Calculated properties

r²SCAN+rVV10 gives a surface Ru atom (bonded to H, O and 9 Ru; 1.1 Å below the adsorbate-free surface's top heavy atom; one of 2 alike) beside reacted dicobalt hexacarbonyl tert-butylacetylene (split into C12H9Co2O6 (on O and Ru) and H (on Ru)) on O(2×2)/Ru(0001) surface with hcp-site O at 1/4 ML coverage (surface concentration Γ = 0.57 nm⁻²) (remark: other products may be lower) a d(Ru–H) of 1.86 angstrom, a d(Ru–O) of 2.01 angstrom, a shortest Ru–Ru bond length of 2.55 angstrom and a longest Ru–Ru bond length of 2.83 angstrom.